HSE06 predicts that ScGaAlInO6 [R3] (remark: doubtful: it includes the strain energy of another functional's geometry) has a mixing energy relative to ScGaAl2O6 and ScGaIn2O6 in the R3 structure of 32.16 meV per atom.